Computed values

α-quartz silicon dioxide, Al(Si)–Cu(i) center, charge +1, spin 1/2, about C1 symmetry, nucleus: O with 2 Si at 1.63 to 1.66 Å, 2.4 Å from the atom with the most spin; r²SCAN on HSE06 geometries (remark: in a test radical the isotropic part was over 25% off the all-electron value); ¹⁷O Fermi contact term: -11.0 MHz; electron–nuclear dipolar coupling constant T for ¹⁷O (A∥ = A_iso + 2T): -4.44 MHz
rutile germania (P42/mnm, no. 136), v(Ge), charge -2, spin 1, about Ci symmetry, nucleus: O with 3 Ge at 1.88 to 1.93 Å, 2.48 Å from the atom with the most spin, mean of 2 alike; DD-PBE0 on HSE06 geometries; ¹⁷O Fermi contact term: -7.62 MHz; electron–nuclear dipolar coupling constant T for ¹⁷O (A∥ = A_iso + 2T): -6.34 MHz; eQV_zz/h at the ¹⁷O nucleus: 7.11 MHz; Voronoi atomic spin population ρ: 0.067 electrons
monoclinic gallium(III) oxide, Na(Ga), charge -1, spin 1/2, on the Ga site with 6 O at a mean 2.00 Å, about C1 symmetry, nucleus: O with 2 Ga at 1.77 to 1.78 Å and 1 Na at 2.11 Å, 3.18 Å from the atom with the most spin; r²SCAN on HSE06 geometries (remark: in a test radical the isotropic part was over 25% off the all-electron value); ¹⁷O Fermi contact term: -6.80 MHz; electron–nuclear dipolar coupling constant T for ¹⁷O (A∥ = A_iso + 2T): -7.70 MHz
IGZO (P2/m, no. 10), Sn(Ga)–F(i) center, Ga and Zn ordered in rows, charge +1, spin 1/2, about Cs symmetry, nucleus: O with 1 Ga at 1.90 Å and 2 Zn at 1.99 Å, 2.22 Å from the atom with the most spin; PBEsol on HSE06 geometries; ¹⁷O Fermi contact term: -41.6 MHz; electron–nuclear dipolar coupling constant T for ¹⁷O (A∥ = A_iso + 2T): -65.2 MHz; eQV_zz/h at the ¹⁷O nucleus: -4.92 MHz; Voronoi atomic spin population ρ: 0.408 electrons
alpha-aluminum oxide, In(Al), charge +1, spin 1/2, about C1 symmetry, nucleus: O with 3 Al at 1.88 to 1.97 Å and 1 In at 2.16 Å, 2.71 Å from the atom with the most spin; DD-PBE0 on HSE06 geometries; ¹⁷O Fermi contact term: -1.74 MHz; electron–nuclear dipolar coupling constant T for ¹⁷O (A∥ = A_iso + 2T): -3.89 MHz; eQV_zz/h at the ¹⁷O nucleus: 2.78 MHz; Voronoi atomic spin population ρ: 0.020 electrons
monoclinic hafnia (P21/c, no. 14), Si(Hf), charge -1, spin 1/2, about C1 symmetry, nucleus: O with 3 Hf at 2.05 to 2.15 Å, 2.74 Å from the atom with the most spin; PBEsol on HSE06 geometries; ¹⁷O Fermi contact term: -28.0 MHz; electron–nuclear dipolar coupling constant T for ¹⁷O (A∥ = A_iso + 2T): -2.73 MHz; eQV_zz/h at the ¹⁷O nucleus: -0.95 MHz; Voronoi atomic spin population ρ: 0.036 electrons
HfZrO4 (Pc), vacancy of O next to a vacancy of O, polar orthorhombic phase, Hf and Zr in alternate (001) planes, charge +1, spin 1/2, on the O site with 1 Hf and 2 Zr at a mean 2.11 Å and the O site with 2 Hf and 2 Zr at a mean 2.19 Å, about C1 symmetry, nucleus: O with 2 Zr at 2.06 to 2.13 Å and 1 Hf at 2.15 Å, 2.13 Å from the atom with the most spin; PBEsol on HSE06 geometries; ¹⁷O Fermi contact term: -5.40 MHz; electron–nuclear dipolar coupling constant T for ¹⁷O (A∥ = A_iso + 2T): -2.45 MHz; eQV_zz/h at the ¹⁷O nucleus: 0.71 MHz; Voronoi atomic spin population ρ: 0.038 electrons
beta-silicon nitride, H(i)–O(i) center, charge 0, spin 1/2, about C1 symmetry, nucleus: O with 1 H at 0.97 Å, part of the defect and with the most spin; PBEsol on HSE06 geometries (remark: this charge is never the stable one); ¹⁷O Fermi contact term: -34.9 MHz; electron–nuclear dipolar coupling constant T for ¹⁷O (A∥ = A_iso + 2T): -88.7 MHz; eQV_zz/h at the ¹⁷O nucleus: 9.06 MHz; Voronoi atomic spin population ρ: 0.512 electrons
rock-salt magnesia, P(O), charge 0, spin 1/2, about D3d symmetry, nucleus: O with 6 Mg at 2.09 to 2.10 Å, 5.95 Å from the atom with the most spin, mean of 6 alike; DD-PBE0 on HSE06 geometries; ¹⁷O Fermi contact term: -0.51 MHz; electron–nuclear dipolar coupling constant T for ¹⁷O (A∥ = A_iso + 2T): -0.28 MHz; eQV_zz/h at the ¹⁷O nucleus: 0.13 MHz; Voronoi atomic spin population ρ: 0.001 electrons
rutile (titania), v(O)–v(Ti) center, charge -1, spin 1/2, about C1 symmetry, nucleus: O with 3 Ti at 1.89 to 2.07 Å, 2.84 Å from the atom with the most spin; PBEsol on HSE06 geometries (remark: this charge is never the stable one); ¹⁷O Fermi contact term: -2.49 MHz; electron–nuclear dipolar coupling constant T for ¹⁷O (A∥ = A_iso + 2T): -4.97 MHz; eQV_zz/h at the ¹⁷O nucleus: 1.27 MHz; Voronoi atomic spin population ρ: 0.030 electrons
bixbyite In2O3 (Ia-3), Mn on In's site, charge +1, spin 3/2, on the In site with 6 O at a mean 2.18 Å, about S6 symmetry, nucleus: O with 4 In at 2.11 to 2.23 Å, 4.02 Å from the atom with the most spin, mean of 6 alike; HSE06; ¹⁷O Fermi contact term: -0.38 MHz; electron–nuclear dipolar coupling constant T for ¹⁷O (A∥ = A_iso + 2T): -0.23 MHz; eQV_zz/h at the ¹⁷O nucleus: 1.66 MHz; η_EFG: 0.56; Voronoi atomic spin population ρ: 0.000 electrons
cubic yttria, N(O), charge 0, spin 1/2, about C1 symmetry, nucleus: O with 4 Y at 2.26 to 2.32 Å, 2.94 Å from the atom with the most spin; HSE06; ¹⁷O Fermi contact term: -3.83 MHz; electron–nuclear dipolar coupling constant T for ¹⁷O (A∥ = A_iso + 2T): -3.34 MHz; eQV_zz/h at the ¹⁷O nucleus: -0.88 MHz; η_EFG: 0.56; Voronoi atomic spin population ρ: 0.019 electrons; local s-channel spin population (PAW-sphere projection): 0.001 electrons